compound & space group & method & result \\
\hline
IrMg₆Pt₅ & Cmmm & r²SCAN & Ir-5d N(EF) per eV per Ir atom 0.56; Pt-5d N(EF) per eV per Pt atom 0.14 \\
manganese(IV) oxide (MnO₂) & R3̄m & r²SCAN+U+rVV10 & average partial charge on manganese by Bader partitioning 1.99 e; average partial charge on oxygen by Bader partitioning -1.00 e \\